hybrid DFT (HSE06) gives a neutral I vacancy (site 1 of 3) in La6Ge3I5 (space group P-1) (28-atom cell) a density of states within about 0.4 eV of the Fermi level of 0.296 states/eV per atom.

MS-B86bl gives Ta3Si2 (space group P4/mbm) a density of states within about 0.4 eV of the Fermi level of 0.519 states/eV per atom.

DFT (LDA) gives a Sc_Ca center (next to 4 Ag and 4 Zn) in Ca3Ag2Zn (space group P4/mmm) (1 out of 12) a density of states within about 0.4 eV of the Fermi level of 0.685 states/eV per atom.

DFT-PBEsol gives La substituting for Ba in monoclinic BaBiO3 (space group C2/m) (1 in 6) a density of states within about 0.4 eV of the Fermi level of 0.118 states/eV per atom.

r2SCAN+rVV10 predicts that a neutral Ni vacancy in LiNiH3 (space group Pm-3m) (40-atom cell) has a density of states within about 0.4 eV of the Fermi level of 0.133 states/eV per atom.

DFT (LDA) predicts that Ga5AlSn (space group P4/mmm) has a density of states within about 0.4 eV of the Fermi level of 0.393 states/eV per atom.

hybrid DFT (HSE06) predicts that Ti3TaCu2 (space group P4/mmm) (remark: doubtful: this method may have relaxed the cell to another structure than the given one) has a density of states within about 0.4 eV of the Fermi level of 0.765 states/eV per atom, a shear modulus (Hill average) of 43.93 GPa, a Young's modulus (Hill average) of 119.5 GPa, an elastic constant C11 of 197.7 GPa, an elastic constant C12 of 94.81 GPa and an elastic constant C13 of 133.2 GPa.

r2SCAN+SOC gives La substituting for Ba (site 1 of 2) in BaAlGe (space group P63/mmc) (1 in 16) a density of states within about 0.4 eV of the Fermi level of 0.436 states/eV per atom.